Formula  System  Functional  Remark  NQCC C_Q for ¹⁷O [MHz]  Asymmetry parameter of the nuclear quadrupole interaction
amorphous form of InGaZnO4  O atom (bonded to 1 In and 2 Ga; 2.81 Å from the defect) at an O vacancy holding one H (charge -1; as H on metal; the missing O was bonded to 1 In, 1 Ga and 1 Zn; nearest metals In at 1.5 Å, Ga at 1.6 Å, Ga at 2.6 Å, Ga at 3.5 Å and Ga at 3.6 Å)  r2SCAN meta-GGA  such values missed their lab check; a learned potential made the glass; the structure isn't a minimum in HSE06; metals trap two of the electrons, and in HSE06 such forms are almost never as stable as charge +1  3.35  0.88